N_O defect in a-In-Ga-O (In/Ga = 1/2), O site, originally CN = 3 with r(O–Ga) = 1.87, 1.88, 2.04 Å / DD-PBE0 (remark: a learned potential made the glass; not checked against measurements, and a related check on crystals missed; one site in one model) / ΔE<sub>rxn</sub> of O vacancy filling (½N<sub>2</sub> reference, charge 0 → -1, E<sub>F</sub> = E<sub>C</sub>, negative when favored): -1.27 eV / ΔE<sub>rxn</sub> of O vacancy filling (½N<sub>2</sub> reference, charge +2 → -1, E<sub>F</sub> = E<sub>C</sub>, negative when favored): -1.83 eV
underdense amorphous InGaZnO<sub>4</sub> of density 5.53 g/cm³, In atom (with a share of the trapped electrons; neighbours O at 2.08, 2.18 and 2.18 Å; nearest metal In at 2.87 Å; 2.18 Å from the defect) at an O vacancy (charge 0; the missing O was bonded to 3 In and 1 Ga; nearest metals In at 2.2 Å, Ga at 2.2 Å, In at 2.4 Å, In at 2.8 Å and In at 3.0 Å) / r2SCAN (remark: such values missed their lab check, which had only other elements; a learned potential made the glass) / indium-115 quadrupolar coupling C_Q: -323 MHz / electric-field-gradient (EFG) asymmetry η: 0.28
a-TiO<sub>2</sub> (4.1 OH/nm²), reaction [C5H7O2]* + Ru(tmm)(CO)3 → [C5H7O2]Ru(tmm)(CO)2* + CO (Ru(tmm)(CO)3 = tricarbonyl(trimethylenemethane)ruthenium) at a full inhibitor layer of acetylacetone (enol) (bound by Hacac + OH* → C5H7O2* + H2O; 2.0 per nm²), less one molecule per cell,, slab cell with a surface area of 1.46 nm² / rev-vdW-DF2//r2SCAN+rVV10 (remark: not checked against measurements; an unconfirmed saddle; one patch of a glass that a learned potential made) / E<sub>TS</sub> relative to the separated reactants: 1.40 eV / transition-state energy relative to the adsorbed state: 2.02 eV
the aqueous cleavage of the Si-Br bond of SiH(SiH3)2-Br (a cluster model of silicon after a halogen's etch) by water (helped by HF), 3 further explicit waters, etchant at 1 mol/L, associative path / ωB97M-V/SMD//B3LYP-D4 (remark: this method missed its lab check; rough, as its top isn't a saddle) / effective activation Gibbs energy at 25 °C (maximum rise above the lowest preceding minimum, reactants included): 31.5 kJ mol⁻¹ / log₁₀(k<sub>TST</sub>/s⁻¹) per bond (25 °C, [etchant] = 1 M): 7.3 / log k<sub>2</sub> (Eyring, per bond, k<sub>2</sub> in M⁻¹ s⁻¹, 25 °C, infinite dilution): 7.3
rutile GeO<sub>2</sub>, V<sub>Ge</sub> center, charge -3, spin 1/2, about C1 symmetry, nucleus: Ge with 6 O at 1.86 to 1.92 Å, 1.92 Å from the atom with the most spin / HSE06 (remark: the isotropic part lacks core polarization) / ⁷³Ge Fermi contact hyperfine interaction: 10.8 MHz / ⁷³Ge dipolar hyperfine constant T (A∥ = a<sub>iso</sub> + 2T): 0.28 MHz
SiC adspecies on the Al termination of CuAl<sub>2</sub>(001) (theta phase) / rev-vdW-DF2 / minimum adsorbate–surface C–Al distance: 2.00 Å / minimum adsorbate–surface Si–Al distance: 2.69 Å / length of the C–Si bond in the adsorbed state: 1.79 Å
2% biaxially tensile-strained free-standing ML 2H-WSe<sub>2</sub> containing one Nb_W defect / HSE06 (remark: a lower bound, as the guest's own compounds aren't counted; not checked against measurements) / formation energy in charge state 0, W-rich conditions, with Nb in equilibrium with bcc Nb: -1.04 eV / formation energy in charge state 0, Se-rich conditions, with Nb in equilibrium with bcc Nb: -2.95 eV
Cl in place of one Ru atom in the top plane of the Ru(10-10) surface, Cl relaxes off the site / rev-vdW-DF2 (remark: this method missed its lab check on pure metals; metastable, as the impurity lies lower away from the site) / substitution energy of Cl for Ru (Cl referenced to gas-phase HCl minus ½ H<sub>2</sub>, Ru to solid Ru): -0.56 eV / segregation energy E<sub>seg</sub> with respect to the same type of site at a depth of 4.6 Å (negative if this site is favoured): -4.91 eV
HfSiO<sub>4</sub> [#141], V<sub>Si</sub> center, charge 0, spin 1, about C1 symmetry, nucleus: O with 1 O at 1.21 Å and 2 Hf at 2.39 to 2.64 Å, 1.21 Å from the atom with the most spin / PBEsol on HSE06 geometries (remark: a lower, rearranged state exists; the state is in doubt) / isotropic part of the ¹⁷O hyperfine tensor: -11.6 MHz / oxygen-17 anisotropic hyperfine constant b, defined by A∥ = a + 2b: 31.2 MHz / eQV_zz/h at the ¹⁷O nucleus: -10.4 MHz / net spin within the atom's Voronoi cell: 0.715 electrons
the reaction 1/2 Co2(CO)8(g) + 2/3 Si3H8(g) → CoSi2(s) + 4 CO(g) + 8/3 H2(g) / ωB97M(2) with measured sublimation enthalpies and rev-vdW-DF2's formation energy of the solid (remark: the same calculation in ωB97M-V missed its lab check) / heat of reaction at 298 K (ΔH): 2.22 eV
gaseous ZnPh, name: phenylzinc / binary-encounter-Bethe (BEB) theory on Hartree-Fock orbitals with an ωB97M-V threshold (remark: not checked against measurements) / total ionisation cross section σ<sub>ion</sub> for 8 eV electrons: 0.152 Å² / total ionisation cross section σ<sub>ion</sub> for 10 eV electrons: 0.750 Å² / total ionisation cross section σ<sub>ion</sub> for 12 eV electrons: 1.87 Å² / total ionisation cross section σ<sub>ion</sub> for 15 eV electrons: 3.65 Å² / total ionisation cross section σ<sub>ion</sub> for 20 eV electrons: 6.77 Å² / total ionisation cross section σ<sub>ion</sub> for 30 eV electrons: 11.2 Å²
Ru4/MoS<sub>2</sub> monolayer, freestanding, with 1 in 16 top S atoms vacant, best structure from the search, no reaction with the substrate / rev-vdW-DF2 (remark: the same calculation in r2SCAN+rVV10 missed its lab check; rests on an intact structure that is metastable against reacting with the surface) / excess energy per atom relative to the bulk metal: 2.27 eV / binding energy per atom relative to free atoms (positive = bound): 4.89 eV
bare tungsten(110), reaction triazole → C2H2N3* + H* (by C-H scission; triazole = 1,2,4-triazole), lateral cell area 1.13 nm², under 10 Pa of gas / transition-state theory on optB88-vdW//r2SCAN+rVV10 (remark: r2SCAN+rVV10 missed its lab check on sticking probabilities; a higher saddle may lie on the way; an upper limit; no saddle was found) / log10 of the net rate per site in s⁻¹ at 150 °C, for this reaction in the absence of competing ones: 4.5 / log10 of the net rate per site in s⁻¹ at 250 °C, for this reaction in the absence of competing ones: 4.4 / log10 of the net rate per site in s⁻¹ at 350 °C, for this reaction in the absence of competing ones: 4.4 / log10 of the net rate per site in s⁻¹ at 450 °C, for this reaction in the absence of competing ones: 4.4
holmium-doped Hf<sub>0.5</sub>Zr<sub>0.5</sub>O<sub>2</sub> in the polar Pca2_1 phase, Ho on 6.25% of cation sites with compensating V_O on 1.56% of O sites, stress-free, Hf<sub>15</sub>Zr<sub>15</sub>Ho<sub>2</sub>O<sub>63</sub> SQS supercell, one configuration / HSE06 (remark: not checked against measurements; 4f levels left out) / calculated VBM–CBM gap (counting any defect levels): 4.96 eV
initially clean Si(100)-p(2×2) with buckled dimers after adsorption of 10.2 Br atoms per nm², reaction HBr(g) → Br(surface) + 1/2 H2(g), A = 1.18 nm² per surface cell / RPBE//r2SCAN+rVV10 (remark: r2SCAN+rVV10 missed its lab check on metals; a rebuilt layer, which a real surface needn't reach) / average reaction energy from zero to this coverage: -0.88 eV
amorphous In-Ga-Zn oxide (In:Ga:Zn = 4:2:3), O atom (bonded to 3 In and 1 Zn at 1.96 to 2.22 Å), defect-free, quenched sample 6 / r2SCAN with semicore states (remark: such values missed their lab check; a learned potential made the glass) / ¹⁷O NMR quadrupolar coupling parameter C_Q: 2.14 MHz
the aqueous cleavage of the Si-Si bond of SiH(SiH3)(OH)-SiH3 (a cluster model of silicon) by acid hydrolysis with H3O⁺, 3 further explicit waters, etchant at 1 mol/L, associative path / PBE0-D3(BJ)/SMD//B3LYP-D4 (remark: this method missed its lab check; probably too high, as the hydronium must stay beside the bond) / reactant-complex free energy at 25 °C, referenced to the free reactants: 22.1 kJ mol⁻¹ / Gibbs energy of activation for TS1 measured from the separated reactants (Si-O formation and H transfer, 25 °C): 60.1 kJ mol⁻¹ / ΔG(TS2) vs. separated reactants (Si–Si cleavage, 2 H transfers, 25 °C): 150.6 kJ mol⁻¹ / free energy of the product complex with respect to the isolated reactants at 25 °C: -41.1 kJ mol⁻¹
am-Ga<sub>2</sub>O<sub>3</sub>, Ga atom (bonded to 4 O; 3.51 Å from the defect) at an O vacancy holding two H (charge +2; as one H on metal and a hydroxyl; the missing O was bonded to 3 Ga; nearest metals Ga at 1.8 Å, Ga at 1.8 Å, Ga at 2.6 Å, Ga at 3.1 Å and Ga at 3.5 Å) / r2SCAN (remark: not checked against measurements; a learned potential made the glass; without the cell's charged background, about 0.2 eV higher per unit of positive charge; with the core hole its sign may differ) / Ga 1s binding energy shift without final-state effects, relative to the Ga average in the defect-free film: 0.34 eV / initial-state Ga 1s core-level shift (CLS) from the same atom's binding energy in the pristine structure: 0.02 eV
pair of neutral As and Ta atoms in vacuum, different orbitals for different spins, lowest state found / scalar-relativistic r2SCAN / mean-square total spin ⟨S²⟩ at a distance of 0.8 Å: 0.00 / mean-square total spin ⟨S²⟩ at a distance of 0.9 Å: 0.00 / mean-square total spin ⟨S²⟩ at a distance of 1 Å: 2.01 / mean-square total spin ⟨S²⟩ at a distance of 1.1 Å: 2.01 / mean-square total spin ⟨S²⟩ at a distance of 1.2 Å: 2.37 / mean-square total spin ⟨S²⟩ at a distance of 1.3 Å: 6.01
non-crystalline In–Ga–Zn oxide with [In]:[Ga]:[Zn] = 5:1:6, O atom (bonded to 4 In; 2.90 Å from the defect) at interstitial H (charge +1; as a hydroxyl; nearest metals Zn at 2.5 Å, Zn at 2.6 Å, In at 2.7 Å, In at 3.0 Å and Zn at 3.3 Å) / LAK on r2SCAN geometries (remark: such values missed their lab check; a learned potential made the glass) / ¹⁷O NMR quadrupolar coupling parameter C_Q: -2.24 MHz
pair of neutral Be and Ir atoms in vacuum, lowest-energy state found, with respect to the isolated atoms / scalar-relativistic r2SCAN (remark: not checked against measurements) / interaction energy ΔE<sub>int</sub> at 0.45 Å: 670.2 eV / interaction energy ΔE<sub>int</sub> at 0.5 Å: 488.2 eV / interaction energy ΔE<sub>int</sub> at 0.6 Å: 273.2 eV
pair of neutral W and Re atoms in vacuum, μ < 0 if Re is δ−, lowest-energy electronic solution found / scalar-relativistic r2SCAN / dipole moment at a separation of 1 Å: -0.51 D / dipole moment at a separation of 1.1 Å: -0.52 D / dipole moment at a separation of 1.2 Å: -0.60 D / dipole moment at a separation of 1.3 Å: -0.47 D / dipole moment at a separation of 1.4 Å: -0.36 D / dipole moment at a separation of 1.5 Å: -0.32 D
HfZrO<sub>4</sub> [#7], Ti<sub>Hf</sub> center, polar orthorhombic phase, Hf and Zr in alternate (001) planes, charge -1, spin 1/2, about C1 symmetry, nucleus: Hf with 7 O at 2.04 to 2.30 Å, 3.75 Å from the atom with the most spin / PBEsol on HSE06 geometries (remark: hardly checked against measurements for such a metal; the isotropic part lacks core polarization) / ¹⁷⁷Hf Fermi contact hyperfine interaction: 1.43 MHz / axial hyperfine constant b of hafnium-177 with A∥ = a + 2b: 0.25 MHz
electron-induced loss of a singly charged fluorine cation from gas-phase WFCl<sub>4</sub> leaving neutral WCl<sub>4</sub> and 2 free electrons / ωB97M-V//ωB97X-D3(BJ) (remark: not checked against measurements) / 0 K thermochemical threshold energy: 21.66 eV
bare Ir(111), surface Ir atom (bonded to H and 9 Ir; 0.1 Å above the adsorbate-free surface's top heavy atom; one of 2 alike) beside the adsorbed product of the step H2 → H* + H* (H2 dissociates at a bond to H), coverage 0.98 per nm² / PBEsol ΔSCF on r2SCAN+rVV10 geometries (remark: the product may have lower forms) / Ir 4f7/2 binding energy (referenced to the Fermi level, calibrated to one measured line): 60.52 eV / Ir 4f7/2 core-level shift with respect to the substrate line: -0.29 eV
iodine adatom layer on the silicon-terminated (111) surface of TiSi<sub>2</sub> in the C54 structure, lateral cell area: 1.36 nm² / r2SCAN+rVV10//rev-vdW-DF2 (remark: not checked against measurements; the surface itself rearranges; at best metastable in rev-vdW-DF2) / mean energy of formation per adsorbate from I2(g) at 8.8 per nm²: -0.94 eV
non-crystalline In–Ga–Zn oxide with [In]:[Ga]:[Zn] = 2:1:3, In atom (neighbours O at 2.04, 2.05, 2.20, 2.24 and 2.34 Å; nearest metal In at 3.21 Å; 2.52 Å from the defect) at an O vacancy (charge +2; the missing O was bonded to 2 In and 2 Zn; nearest metals Zn at 2.5 Å, Zn at 2.5 Å, In at 2.5 Å, In at 3.0 Å and Zn at 3.1 Å) / r2SCAN (remark: not checked against measurements; a learned potential made the glass; without the cell's charged background, about 0.2 eV higher per unit of positive charge; with the core hole its sign may differ) / In 1s binding energy shift without final-state effects, relative to the In average in the defect-free film: 0.59 eV / initial-state In 1s core-level shift (CLS) from the same atom's binding energy in the pristine structure: 0.68 eV
the aqueous cleavage of the Ge-Ge bond of Ge(GeH3)(SiH3)(OH)-GeH3 (a cluster model of SiGe) by OH⁻, 3 further explicit waters, etchant at 1 mol/L, associative path / PBE0-D3(BJ)/SMD//B3LYP-D4 (remark: this method missed its lab check; the change with temperature is unreliable; ωB97M-V's barriers for Ge and SiGe are far above those from measured etch rates) / log₁₀(k<sub>TST</sub>/s⁻¹) per bond (80 °C, [etchant] = 1 M): -0.7
2H-WSe2 (P63/mmc) with P on 6.25% of the Se sites (2.0×10²¹ cm⁻³), bulk layered crystal, periodic array of neutral dopants, at the undoped r2SCAN+rVV10 lattice, no spin-orbit coupling / HSE06 on r2SCAN+rVV10 geometries (remark: not checked against measurements) / valence band edge shift due to doping (lowest split component): -0.646 eV / spectral weight of the lowest sublevel of the split valence band edge: 23 % / valence band edge shift due to doping (second split component from the bottom): 0.478 eV / spectral weight of the second-lowest sublevel of the split valence band edge: 74 %
non-crystalline In–Ga–Zn oxide with [In]:[Ga]:[Zn] = 4:1:1, O atom (of those within 4 Å) whose 1s level changes most at an O vacancy (charge +2) / r2SCAN with a full core hole (remark: such values missed their lab check; a learned potential made the glass; some sites include a lasting rearrangement of the glass) / site-averaged O K-edge XANES onset energy (16 sites, 0.25 Mb cross-section criterion, 1 eV broadening, energy scale aligned with the measured ZnO peak): 531.44 eV / onset energy E<sub>onset</sub> of the O K absorption edge at 0.25 Mb (smallest of 16 site values, 1 eV broadening, calibrated against the measured ZnO peak): 530.23 eV / O K-edge XANES onset energy (maximum across 16 sites, 0.25 Mb cross-section criterion, 1 eV broadening, energy scale aligned with the measured ZnO peak): 532.31 eV / standard deviation (1σ) of the O K-edge absorption onset over 16 sites: 0.56 eV / average O K-edge XAS onset for the 3 atoms with 2 In and 1 Ga nearest neighbors (σ<sub>abs</sub> = 0.25 Mb, 1 eV broadening, calibrated against the measured peak of ZnO): 531.78 eV / O K-edge XAS leading-edge position at a cross section of 0.25 Mb, averaged across the 3 absorbing atoms each bonded to 2 In, 1 Ga and 1 Zn, with 1 eV broadening and energies calibrated to the measured ZnO peak: 531.46 eV
Al<sub>2</sub>O<sub>3</sub>(0001) (α phase, clean surface), O atom (bonded to Mo, and to Al of the surface) of intact adsorbed MoOCl4, θ = 0.73 nm⁻² / HSE06 ΔSCF on r2SCAN+rVV10 geometries (remark: not checked against measurements; partly dissociated, with a bond stretched by over 18%; a bond of the surface opens; less sure, as electrons probably drifted into a level that the hole pulls down) / E<sub>B</sub>(O 1s) − E<sub>B</sub>(O 1s, O bonded to Mo in MoOCl<sub>4</sub> gas): -1.68 eV
MoH + H⁻ channel of DEA to gaseous MoH<sub>2</sub> / B2GP-PLYP-D3(BJ)//ωB97X-D3(BJ) (remark: not checked against measurements) / 0 K thermochemical threshold energy: 1.84 eV